According to r2SCAN shifted to the HSE06 gap, rhombohedral HfNb3O6 (space group R-3) has a n(E ⊥ c) at 589 nm of 2.97 and a refractive index along the c axis at 589 nm of 3.03. At the r2SCAN+rVV10 shifted to the HSE06 gap level, tetragonal KIBr (space group I4/mmm) shows a n(E ⊥ c) at 589 nm of 1.69 and a refractive index along the c axis at 589 nm of 3.15. According to r2SCAN+rVV10 shifted to the HSE06 gap, tetragonal Cs2Yb2BiAs (space group P4mm) has a n(E ⊥ c) at 589 nm of 3.15 and a refractive index along the c axis at 589 nm of 3.04. At the r2SCAN+rVV10 shifted to the HSE06 gap level, Rb3Ce3HfS8 (space group R-3m) shows a n(E ⊥ c) at 589 nm of 2.14 and a refractive index along the c axis at 589 nm of 1.98. At the r2SCAN shifted to the HSE06 gap level, orthorhombic Ba4BiSbO8 (space group Cmmm) shows an a-axis refractive index at 589 nm of 2.13, a n (E ∥ b, λ = 589 nm) of 2.16 and a refractive index along the c axis at 589 nm of 2.14. According to r2SCAN shifted to the HSE06 gap, rhombohedral NaZr2(PO4)3 (sodium dizirconium tris(phosphate)) (space group R-3c) has a n(E ⊥ c) at 589 nm of 1.66 and a refractive index along the c axis at 589 nm of 1.68. According to r2SCAN+rVV10 shifted to the HSE06 gap, triclinic C12H12CuN2O2S (space group P-1) has an index of refraction at 589 nm along a principal axis tilted 15° from a of 1.78, a n(589 nm) at 22° from c of 1.90 and a n(589 nm) at 30° from the b axis of 1.93. According to r2SCAN shifted to the HSE06 gap, MgTaF6 (space group P-1) has a n(589 nm) at 25° from the b axis of 1.49, a n(589 nm) nearly ⊥ ab of 1.49 and an index of refraction at 589 nm along a principal axis tilted 5° from a of 1.50. According to r2SCAN+U shifted to the HSE06 gap, huntite-type terbium ferroborate has a n(E ⊥ c) at 589 nm of 2.00 and a refractive index along the c axis at 589 nm of 1.92. At the r2SCAN+rVV10 shifted to the HSE06 gap level, monoclinic K2NiTiS4 (space group C2/c) shows a n (E ∥ b, λ = 589 nm) of 2.16, a n(589 nm) at 13° from c of 2.21 and an index of refraction at 589 nm along a principal axis tilted 10° from a of 2.55. At the r2SCAN+rVV10 shifted to the HSE06 gap level, monoclinic K2CeMgSe4 (space group P2/m) shows a n(589 nm) nearly ⊥ ab of 2.37, a n (E ∥ b, λ = 589 nm) of 2.74 and an index of refraction at 589 nm along a principal axis tilted 9° from a of 2.85. According to r2SCAN+rVV10 shifted to the HSE06 gap, triclinic C7H8AgN5O3 (space group P-1) has an index of refraction at 589 nm along a principal axis tilted 46° from a of 1.65, a n(589 nm) at 24° from the b axis of 1.88 and a n(589 nm) at 38° from c of 2.02. At the r2SCAN shifted to the HSE06 gap level, hexagonal Cm(OH)3 (space group P63/m) shows a n(E ⊥ c) at 589 nm of 1.82 and a refractive index along the c axis at 589 nm of 1.84. According to r2SCAN shifted to the HSE06 gap, CaAgPdF6 (space group C2/c) has an index of refraction at 589 nm along a principal axis tilted 13° from a of 2.36, a n(589 nm) at 13° from c of 2.38 and a n (E ∥ b, λ = 589 nm) of 2.66. According to r2SCAN shifted to the HSE06 gap, CaCd2F6 (space group P42/mnm) has a n(E ⊥ c) at 589 nm of 1.48 and a refractive index along the c axis at 589 nm of 1.51. At the r2SCAN shifted to the HSE06 gap level, tetragonal ZnBeS2 (space group P-4m2) shows a n(E ⊥ c) at 589 nm of 2.33 and a refractive index along the c axis at 589 nm of 2.36.